Calculated properties

According to r²SCAN+rVV10, an N atom (in a molecule with no bond to the surface; bonded to 3 C; accepting an H bond from O) of intact adsorbed NMe3 on (OH + H)/Si(100)-(2×1) (one pair per dimer, all OH on one side of the row) (adsorption density 0.85 nm⁻²) (remark: the surface is metastable, as it has a lower form) has a bond length N-C of 1.46 Å, a hydrogen-bond length from H to its acceptor (accepted from O) of 1.56 Å and a height above the adsorbate-free surface's top heavy atom of 1.8 Å. According to r²SCAN+rVV10, an N atom (in C6H18AlN3; bonded to 2 C and Al, and to Si of the surface) of reacted Al(NMe2)3 (inserted into a surface Ge-Si bond) on H-terminated Si₀.₅Ge₀.₅(100)-(2×1) (one H per dimer atom) (adsorption density 0.82 nm⁻²) (remark: one random arrangement of the alloy; other products may be lower) has a bond length N-C of 1.49 Å, a bond length N-Al of 2.05 Å, a bond length N-Si (to the surface) of 1.85 Å and a height above the adsorbate-free surface's top heavy atom of 1.8 Å. According to HSE06 at r²SCAN's lattice, the (As_Si–Nᵢ) defect complex in 4H-SiC (4H, q = 0, C1 defect symmetry) has a bond length N-C (at the defect) of 1.409 Å. At the r²SCAN+rVV10 level, an N atom (in C2H6N; bonded to 2 C, and to Si of the surface) of reacted Ti(NMe2)4 (split into C6H18N3Ti (on N and Si) and C2H6N (on Si)) on clean β-Si₃N₄(0001) slab (adsorption density 0.67 nm⁻²) (remark: the surface is metastable, as it has a lower form; other products may be lower) shows a bond length N-C of 1.47 Å, a bond length N-Si (to the surface) of 1.76 Å and a height above the adsorbate-free surface's top heavy atom of 1.4 Å.